DFT results

[revPBE] NbP in I41md, +1% biaxial strain in the (001) plane: energy relative to the unstrained cell = 3.294 meV/atom, mean in-plane stress, positive in tension = 3.477 GPa